Task: estimate the WC result for HfTiNbCu in P4mm.
Answer: density of states N(E) averaged over approximately E_F ± 0.2 eV 1.129 states/eV per atom and ⟨v_F⟩ 3.307 10⁵ m/s

Q: What does DFT (r2SCAN) give for hexagonal Pt5W in P-62m (6 GPa)?
A: The density of states N(E) averaged over approximately E_F ± 0.2 eV is 1.011 states/eV per atom.

Task: estimate the hybrid DFT (HSE06) result for Co5SbTe2 in I4/mmm.
Answer: density of states N(E) averaged over approximately E_F ± 0.2 eV 0.160 states/eV per atom

Task: estimate the DFT-PBEsol result for tetragonal Au2Cu in I4/mmm.
Answer: density of states N(E) averaged over approximately E_F ± 0.2 eV 0.309 states/eV per atom, ⟨v_F⟩ 10.32 10⁵ m/s, unscreened plasma energy averaged over polarisation directions 8.434 eV, intraband plasma energy for polarisation parallel to the basal plane 8.476 eV, unscreened plasma frequency along c 8.350 eV and direction-averaged ρλ 8.227 10⁻¹⁶ Ω m²

Q: What does TPSS give for hexagonal Ir3V in P63/mmc?
A: The density of states N(E) averaged over approximately E_F ± 0.2 eV is 0.391 states/eV per atom.

Task: estimate the HISS+SOC result for Ru2RhAl3 in Cmmm.
Answer: density of states N(E) averaged over approximately E_F ± 0.2 eV 0.241 states/eV per atom

Q: What does SOGGA11 give for tetragonal HfPtRhZn in I-4m2?
A: The density of states N(E) averaged over approximately E_F ± 0.2 eV is 0.283 states/eV per atom, the ⟨v_F⟩ is 7.376 10⁵ m/s, the unscreened plasma energy averaged over polarisation directions is 5.163 eV, the intraband plasma energy for polarisation parallel to the basal plane is 2.883 eV, the unscreened plasma frequency along c is 7.959 eV and the direction-averaged ρλ is 14.38 10⁻¹⁶ Ω m².

Task: estimate the mBEEF result for trigonal InSn2Te3 in P-3m1.
Answer: density of states N(E) averaged over approximately E_F ± 0.2 eV 0.374 states/eV per atom

Q: What does DFT-PBEsol give for cubic Cd3O4Sr in Pm-3m (keeping the SrCa3O4 lattice)?
A: The density of states N(E) averaged over approximately E_F ± 0.2 eV is 0.177 states/eV per atom.

Task: estimate the DFT (r2SCAN) result for Hf2CuC in P63/mmc.
Answer: density of states N(E) averaged over approximately E_F ± 0.2 eV 0.619 states/eV per atom

Task: estimate the revTPSS result for tetragonal HfP3Y2 in I4/mmm.
Answer: density of states N(E) averaged over approximately E_F ± 0.2 eV 0.238 states/eV per atom

Task: estimate the DFT (r2SCAN) result for hexagonal AlNbTi in P63/mmc (+1.2% shear, axes [11-20] and [1-100]).
Answer: density of states N(E) averaged over approximately E_F ± 0.2 eV 0.423 states/eV per atom, strain energy E_s 0.650 meV/atom and shear component of the stress tensor 1.030 GPa

Task: estimate the DFT-PBEsol result for orthorhombic IrNbSi2 in Pmc21.
Answer: density of states N(E) averaged over approximately E_F ± 0.2 eV 0.354 states/eV per atom, polycrystalline shear modulus in the Voigt-Reuss-Hill approximation 68.57 GPa, VRH Young's modulus 185.4 GPa, polycrystalline Poisson's ratio ν (Hill average) 0.352, polycrystalline P-wave velocity 5.513 km/s and polycrystalline transverse sound velocity 2.635 km/s

Q: What does DFT (r2SCAN) give for monoclinic CN3V4 in P2/m?
A: The density of states N(E) averaged over approximately E_F ± 0.2 eV is 0.519 states/eV per atom.

Q: What does r²SCAN+rVV10 give for D019 MoRh3 in P63/mmc?
A: The density of states N(E) averaged over approximately E_F ± 0.2 eV is 0.794 states/eV per atom.

Q: What does DFT-PBEsol give for Heusler NbNi2Ga in Fm-3m?
A: The density of states N(E) averaged over approximately E_F ± 0.2 eV is 0.608 states/eV per atom, the ⟨v_F⟩ is 3.217 10⁵ m/s, the unscreened plasma energy averaged over polarisation directions is 3.783 eV and the direction-averaged ρλ is 12.78 10⁻¹⁶ Ω m².

Q: What does hybrid DFT (HSE06) give for VNb2CN2 in I4/mmm?
A: The density of states N(E) averaged over approximately E_F ± 0.2 eV is 0.350 states/eV per atom.

Q: What does HSEsol give for In4NP3 in R3m (+3% biaxial strain in the (0001) plane, other dimensions held) (remark: doubtful: the average over energy may be far from the value at the Fermi level itself, and can even change the other way)?
A: The density of states N(E) averaged over approximately E_F ± 0.2 eV is 0.033 states/eV per atom.

Q: What does DFT (r2SCAN) give for D019 AlZr3?
A: The density of states N(E) averaged over approximately E_F ± 0.2 eV is 0.810 states/eV per atom.

Q: What does OFR2 give for trigonal C4SiTaTi2 in P3m1 (-2.4% strain applied along the [0001] axis)?
A: The density of states N(E) averaged over approximately E_F ± 0.2 eV is 0.257 states/eV per atom, the strain energy E_s is 4.761 meV/atom and the applied uniaxial stress (σ > 0 for tension) is -4.611 GPa.

Q: What does r²SCAN+SOC give for tetragonal AsLaRu2Si in I4mm (2 GPa)?
A: The density of states N(E) averaged over approximately E_F ± 0.2 eV is 0.420 states/eV per atom.

Task: estimate the r²SCAN+D3(BJ) result for monoclinic Se4Sn2Te2Ti in C2/m.
Answer: density of states N(E) averaged over approximately E_F ± 0.2 eV 0.316 states/eV per atom

Q: What does hybrid DFT (HSE06) give for cubic Os3Ta in Pm-3m?
A: The density of states N(E) averaged over approximately E_F ± 0.2 eV is 0.814 states/eV per atom and the ⟨v_F⟩ is 5.736 10⁵ m/s.

Task: estimate the DFT (r2SCAN) result for orthorhombic B2Ta in Pmmn (keeping the WB2 lattice).
Answer: density of states N(E) averaged over approximately E_F ± 0.2 eV 0.459 states/eV per atom

Task: estimate the optPBE-vdW result for hexagonal LaPbPd in P63mc.
Answer: density of states N(E) averaged over approximately E_F ± 0.2 eV 0.631 states/eV per atom

Task: estimate the DFT (r2SCAN) result for SnAu2InSb2 in P-4m2 (remark: doubtful).
Answer: density of states N(E) averaged over approximately E_F ± 0.2 eV 0.485 states/eV per atom

Q: What does DFT-PBEsol give for monoclinic AgAlInMg in Cm?
A: The density of states N(E) averaged over approximately E_F ± 0.2 eV is 0.266 states/eV per atom, the ⟨v_F⟩ is 10.22 10⁵ m/s, the polycrystalline shear modulus in the Voigt-Reuss-Hill approximation is 25.24 GPa, the VRH Young's modulus is 66.47 GPa, the unscreened plasma energy averaged over polarisation directions is 6.283 eV and the direction-averaged ρλ is 14.04 10⁻¹⁶ Ω m².

Task: estimate the DFT (LDA) result for Zr2ZnAl3 in R-3m.
Answer: density of states N(E) averaged over approximately E_F ± 0.2 eV 0.510 states/eV per atom

Q: What does DFT (LDA) give for cubic CHfN3Zr3 in Pm-3m?
A: The density of states N(E) averaged over approximately E_F ± 0.2 eV is 0.276 states/eV per atom.

Q: What does HSEsol give for tetragonal ordered Zn0.5Cd0.5Se in P4/mmm?
A: The density of states N(E) averaged over approximately E_F ± 0.2 eV is 0.195 states/eV per atom and the ⟨v_F⟩ is 3.446 10⁵ m/s.

Task: estimate the hybrid DFT (HSE06) result for tetragonal ordered Hf0.5Ti1.5P in I4mm.
Answer: density of states N(E) averaged over approximately E_F ± 0.2 eV 0.387 states/eV per atom

Q: What does LDA (VWN) give for rhombohedral CMgZr2 in R-3m?
A: The density of states N(E) averaged over approximately E_F ± 0.2 eV is 0.427 states/eV per atom and the ⟨v_F⟩ is 3.394 10⁵ m/s.